Calculated properties

[r2SCAN+rVV10] bare W(110), reaction Hf(NMe2)4 → C8H23HfN4* + H* (by C-H scission; Hf(NMe2)4 = tetrakis(dimethylamido)hafnium) at a full inhibitor layer of benzenethiol (bound by PhSH → C6H5S* + ½ H2; 2.0 per nm²), less one molecule per cell,, 1.48 nm² cell: reacting C-H distance at the transition state = 1.47 Å, reacting H-W distance at the transition state = 1.81 Å, reacting C-W distance at the transition state = 2.41 Å
[optB88-vdW//r2SCAN+rVV10] bare TiN(100) slab, reaction MoO2Cl2 → MoO2Cl* + Cl* at a full inhibitor layer of butanoic acid (bound by nPrCOOH → C4H7O2* + ½ H2; 5.6 per nm²), 1.78 nm² supercell (remark: not checked against measurements; from a constrained structure, not a true saddle; its electronic state is in doubt; the adsorbed precursor is ionized, so this holds only at about one per cell): activation barrier (from the adsorbed state) = 3.21 eV
[transition-state theory on r2SCAN+rVV10] NH2- and H-passivated Si(100)-(2×1) with one of each on every dimer and the NH2 groups lined up on a single side of the row, reaction Si-H* + RuO4 → Si-(RuO4·H)*, 1.18 nm² periodic slab, gas held at 10 Pa (remark: this method missed its lab check on sticking probabilities; a lower path may exist; a lower, reacted state exists; an electron probably moves on adsorption): Arrhenius activation energy of the reaction from the adsorbed state (250 °C) = 0.11 eV, log10 of the prefactor of the reaction from the adsorbed state in s⁻¹ (250 °C) = 12.0, log10 of the rate constant of the reaction from the adsorbed state in s⁻¹ (250 °C) = 11.0
[transition-state theory on ωB97M-V//r2SCAN+rVV10] amorphous HfO2 with 6.7 OH per nm², bis(tert-butylimido)bis(dimethylamido)molybdenum adsorbed, 2.39 nm² cell (remark: not checked against measurements; one patch of a glass that a learned potential made): Arrhenius activation energy of molecular desorption (250 °C) = 1.73 eV, log10 of the rate constant of molecular desorption in s⁻¹ (150 °C) = 2.9, log10 of the rate constant of molecular desorption in s⁻¹ (250 °C) = 6.8, log10 of the rate constant of molecular desorption in s⁻¹ (350 °C) = 9.5, log10 of the rate constant of molecular desorption in s⁻¹ (450 °C) = 11.4
[r2SCAN+rVV10] a-Al2O3 with an OH site density of 7.2 sites/nm², reaction WF6 → WF5* + F* at a full inhibitor layer of (dimethylamino)trimethylsilane (bound by SiMe3(NMe2) + H* → SiC3H9* + C2H7N; 2.7 per nm²), 1.11 nm² supercell (remark: one patch of a glass that a learned potential made; the slab has a lower form): reacting W-O distance at the transition state = 2.05 Å, reacting F-Al distance at the transition state = 2.04 Å, reacting W-F distance at the transition state = 2.10 Å
[RPBE//r2SCAN+rVV10] bare Ru(0001) surface, reaction C3H8ClSi* → CH2* + C2H6ClSi* at a full inhibitor layer of chlorotrimethylsilane (bound by SiMe3Cl → SiC3H8Cl* + ½ H2; 2.5 per nm²), 1.57 nm² supercell (remark: r2SCAN+rVV10 missed its lab check on layers' densities and losses; some of the layer's molecules broke further as it was packed): activation barrier = 0.10 eV
[optB88-vdW//r2SCAN+rVV10] bare Cu(111) surface, reaction AlH3(NMe3) → AlH3* + NMe3* (AlH3(NMe3) = trihydrido(trimethylamine)aluminium) at a full inhibitor layer of butanethiol (bound by BuSH → C4H9S* + ½ H2; 6.1 per nm²), 1.48 nm² supercell (remark: not checked against measurements; a higher saddle may lie on the way; an unconfirmed saddle; includes a rearrangement of the surface; other bonds change too; the inhibitors move aside, over an unknown barrier): transition-state energy (relative to the separated reactants) = 2.05 eV, activation barrier (from the adsorbed state) = 2.44 eV, shift of the transition-state energy by the inhibitor (inhibited less uninhibited surface, each at its best site) = 2.78 eV
[transition-state theory on rev-vdW-DF2//r2SCAN+rVV10] a-SiO2 with an OH site density of 4.1 sites/nm², reaction O-H* + MoO2Cl2 → O-MoO2Cl* + HCl at a full inhibitor layer of (dimethylamino)dimethyl(octyl)silane (bound by SiMe2(nOct)(NMe2) + H* → SiC10H23* + C2H7N; 2.8 per nm²), 1.45 nm² periodic slab, gas held at 10 Pa (remark: not checked against measurements; an unconfirmed saddle; one patch of a glass that a learned potential made; the slab has a lower form; with estimated vibrations): Arrhenius activation energy of the reaction from the adsorbed state (400 °C) = 2.33 eV, log10 of the rate constant of the reaction from the adsorbed state in s⁻¹ (400 °C) = -5.1, log10 of the reverse rate constant in s⁻¹ (400 °C) = 9.3, log10 of the reaction probability per collision (400 °C) = -18.2
[transition-state theory on r2SCAN+rVV10] wurtzite CoO(0001) with 5.7 bridging OH per nm² (a model of cobalt's native oxide), reaction HfCl4 → HfCl3* + Cl* at a full inhibitor layer of 3-hexyne (bound by hexyne + H* → C6H11*; 2.8 per nm²), 1.40 nm² cell, gas at 10 Pa (remark: not checked against measurements; from a constrained structure, not a true saddle; in the adsorbed product the ligand only bridges to the surface; the product can fall back, so it assumes a further step that takes 1 s; the top may be a constrained point on the way into the layer; the top of the way in, as none of the reaction's own was located; with estimated vibrations): log10 of the net rate per site in s⁻¹, ignoring competing reactions (150 °C) = -6.2, log10 of the net rate per site in s⁻¹, ignoring competing reactions (250 °C) = -7.5, log10 of the net rate per site in s⁻¹, ignoring competing reactions (350 °C) = -8.3
[transition-state theory on r2SCAN+rVV10] bare TaN(100) (cubic, distorted), reaction Ta(NMe2)5 → Ta(NMe2)4* + NMe2* (Ta(NMe2)5 = pentakis(dimethylamido)tantalum) at a full inhibitor layer of acetic acid (bound by AcOH → C2H3O2* + ½ H2; 5.2 per nm²), less one molecule per cell,, 1.54 nm² periodic slab, gas held at 10 Pa (remark: not checked against measurements; a product has no bond to the surface, and might desorb; from a constrained structure, not a true saddle; its electronic state is in doubt; the ideal slab's distortion is peculiar to this cell; with estimated vibrations): log10 of the reverse rate constant in s⁻¹ (250 °C) = -0.6
[r2SCAN+rVV10] (0001) surface of β-Si3N4 bearing 6.0 chlorine atoms and 6.0 NH groups per square nanometer, MoF6 adsorbed, 1.50 nm² supercell: change in the cell's dipole moment on adsorption (positive if its positive end points outward) = 0.00 e Å, zero-point correction to the adsorption energy = 0.01 eV, harmonic entropy of adsorption (250 °C, 1 bar) = -138 J/(mol K)
[optB88-vdW//r2SCAN+rVV10] Mo(110) with a (2×1) overlayer of 0.5 ML O in threefold hollow sites, reaction Ru(tmm)(CO)3 → RuC6H6O2* + CO* (Ru(tmm)(CO)3 = tricarbonyl(trimethylenemethane)ruthenium) at a full inhibitor layer of aniline (bound by aniline → C6H6N* + ½ H2; 3.9 per nm²), 1.82 nm² supercell (remark: not checked against measurements; a higher saddle may lie on the way; from a constrained structure, not a true saddle; the inhibitors move aside, over an unknown barrier): transition-state energy (relative to the separated reactants) = 2.70 eV, activation barrier (from the adsorbed state) = 3.28 eV, shift of the transition-state energy by the inhibitor (inhibited less uninhibited surface, each at its best site) = 3.11 eV
[transition-state theory on optB88-vdW//r2SCAN+rVV10] bare Pt(111) surface, reaction Hf(NMe2)4 → Hf(NMe2)3* + NMe2* (Hf(NMe2)4 = tetrakis(dimethylamido)hafnium) at a full inhibitor layer of butylphosphonic acid (bound by BuPO3H2 → PC4H10O3* + ½ H2; 4.8 per nm²), less one molecule per cell,, 1.67 nm² periodic slab, gas held at 10 Pa (remark: not checked against measurements; a surface atom is drawn up, over an unknown barrier; from a constrained structure, not a true saddle; the final products' energy is unknown; the reference layer relaxed to a lower form; with estimated vibrations): log10 of the net rate per site in s⁻¹, ignoring competing reactions (150 °C) = -38.6, log10 of the net rate per site in s⁻¹, ignoring competing reactions (250 °C) = -32.5, log10 of the net rate per site in s⁻¹, ignoring competing reactions (350 °C) = -28.5
[RPBE//r2SCAN+rVV10] non-crystalline RuO2 skin on Ru(0001) carrying 3.8 OH groups per nm² (native oxide of ruthenium, modelled), reaction C4H9S* + H2 → BuSH + H* at a full inhibitor layer of butanethiol (bound by BuSH + OH* → C4H9S* + H2O; 3.8 per nm²), 1.57 nm² supercell (remark: r2SCAN+rVV10 missed its lab check on layers' densities and losses; a structure isn't fully relaxed; its electronic state is in doubt; one patch of a glass that a learned potential made): activation barrier (from the adsorbed state) = 1.04 eV, transition-state energy (relative to the separated reactants) = 1.20 eV
[transition-state theory on rev-vdW-DF2//r2SCAN+rVV10] hydroxylated hexagonal La2O3(0001), with 10.0 OH per nm², reaction [C6H5N]H* + Hf(NMe2)4 → [C6H5N]Hf(NMe2)3* + HNMe2 (Hf(NMe2)4 = tetrakis(dimethylamido)hafnium) at a full inhibitor layer of aniline (bound by aniline + OH* → C6H6N* + H2O; 3.3 per nm²), less one molecule per cell,, 1.20 nm² cell, gas at 10 Pa (remark: not checked against measurements; the slab has a lower form; the surface has many forms, and lower ones may exist; with estimated vibrations): Arrhenius activation energy of the reaction from the adsorbed state (250 °C) = 1.15 eV, log10 of the rate constant of the reaction from the adsorbed state in s⁻¹ (250 °C) = -0.5, log10 of the reaction probability per collision (250 °C) = -13.4
[transition-state theory on rev-vdW-DF2//r2SCAN+rVV10] Cu2O(100) with 5.6 bridging OH per nm² (a model of copper's native oxide), carrying the product of MoCp2H2 → MoH(C5H5)2* + H*, reaction MoH(C5H5)2* + H2 → MoH2(C5H5)* + CpH, 1.43 nm² periodic slab, gas held at 10 Pa (remark: not checked against measurements): Arrhenius activation energy of the reaction from the adsorbed state (250 °C) = 1.94 eV, log10 of the rate constant of the reaction from the adsorbed state in s⁻¹ (250 °C) = -8.5, log10 of the reverse rate constant in s⁻¹ (250 °C) = 1.2, Arrhenius activation energy of desorption of the gaseous product (250 °C) = 0.92 eV, log10 of the rate constant of desorption of the gaseous product in s⁻¹ (250 °C) = 9.4, log10 of the reaction probability per collision (250 °C) = -20.9
[transition-state theory on optB88-vdW//r2SCAN+rVV10] bare Rh(111) surface, reaction MoO2Cl2 → MoOCl2* + O*, 0.99 nm² periodic slab, gas held at 10 Pa (remark: r2SCAN+rVV10 missed its lab check on sticking probabilities; its electronic state is in doubt; r2SCAN+rVV10's magnetism here may be an artefact; with estimated vibrations): log10 of the rate constant of the reaction from the adsorbed state in s⁻¹ (250 °C) = 5.4
[transition-state theory on optB88-vdW//r2SCAN+rVV10 (no better than guessing on published processes)] Ru(10-10) (clean) vs. a-HfO2 (6.7 OH nm⁻²), initial uptake of tetrakis(dimethylamido)hafnium with no inhibitor, 10 Pa precursor partial pressure (remark: r2SCAN+rVV10 missed its lab check on sticking probabilities; first steps on ideal surfaces, not a film's selectivity; one patch of a glass that a learned potential made; this approach missed its lab check on selectivity; uptake on Ru(10-10) may be too high): log10 of the uptake rate on Ru(10-10) over that on HfO2 (150 °C) = 0.0, log10 of the uptake rate on Ru(10-10) over that on HfO2 (250 °C) = 0.0, log10 of the uptake rate on Ru(10-10) over that on HfO2 (350 °C) = 0.0
[transition-state theory on r2SCAN+rVV10] amorphous MoO3, OH coverage 4.1 nm⁻² (native MoOx model), reaction O-H* + Hf(NMe2)4 → O-Hf(NMe2)3* + HNMe2 (Hf(NMe2)4 = tetrakis(dimethylamido)hafnium) at a full inhibitor layer of 3-hexyne (bound by hexyne + H* → C6H11*; 2.7 per nm²), less one molecule per cell,, 1.46 nm² periodic slab, gas held at 10 Pa (remark: not checked against measurements; a surface atom is drawn up, over an unknown barrier; one patch of a glass that a learned potential made; with estimated vibrations): Arrhenius activation energy of desorption of the gaseous product (250 °C) = 0.65 eV, log10 of the prefactor of desorption of the gaseous product in s⁻¹ (250 °C) = 18.8, log10 of the rate constant of desorption of the gaseous product in s⁻¹ (250 °C) = 12.5
[r2SCAN+rVV10] bare NiAl(110), reaction Ru(dmbd)(CO)3 → Ru(dmbd)(CO)2* + CO* (Ru(dmbd)(CO)3 = tricarbonyl(2,3-dimethylbutadiene)ruthenium), 0.92 nm² cell (remark: not checked against measurements): reaction energy (from the separated reactants to the adsorbed products, with the surface annealed) = -2.61 eV
[transition-state theory on rev-vdW-DF2//r2SCAN+rVV10] a-WO3 surface (4.1 OH nm⁻²) representing the native oxide of tungsten, reaction O-H* + HfCl4 → O-HfCl3* + HCl at a full inhibitor layer of trimethoxy(propyl)silane (bound by Si(nPr)(OMe)3 + H* → SiC5H13O2* + CH4O; 2.0 per nm²), 1.46 nm² periodic slab, gas held at 10 Pa (remark: not checked against measurements; a higher saddle may lie on the way; an unconfirmed saddle; one patch of a glass that a learned potential made; with estimated vibrations): Arrhenius activation energy of the reaction from the adsorbed state (250 °C) = 1.34 eV, log10 of the rate constant of the reaction from the adsorbed state in s⁻¹ (250 °C) = 0.2, log10 of the reverse rate constant in s⁻¹ (250 °C) = 4.5, log10 of the reaction probability per collision (250 °C) = -11.3
[transition-state theory on rev-vdW-DF2//r2SCAN+rVV10] clean (001) surface of C54-type TiSi2, reaction C2H5O* → C2H4O + H* at a full inhibitor layer of ethanol (bound by EtOH → C2H5O* + H*; 5.1 per nm²), 1.57 nm² supercell (remark: r2SCAN+rVV10 missed its lab check on layers' densities and losses; a lower path may exist; the loss may only thin the layer; the slab has a lower form; with estimated vibrations): log10 of the net rate per site in s⁻¹, ignoring competing reactions (150 °C) = -6.7, log10 of the net rate per site in s⁻¹, ignoring competing reactions (250 °C) = -2.5, log10 of the net rate per site in s⁻¹, ignoring competing reactions (350 °C) = 0.0, log10 of the net rate per site in s⁻¹, ignoring competing reactions (450 °C) = 1.7
[rev-vdW-DF2//r2SCAN+rVV10] clean CoSi2(111) surface with Si-Co-Si trilayer termination, reaction Ru(tmm)(CO)3 → Ru(tmm)(CO)2* + CO* (with further changes of bonds; Ru(tmm)(CO)3 = tricarbonyl(trimethylenemethane)ruthenium), 1.10 nm² supercell (remark: r2SCAN+rVV10 missed its lab check on barriers; a higher saddle may lie on the way; a lower path may exist): transition-state energy (relative to the separated reactants) = -1.48 eV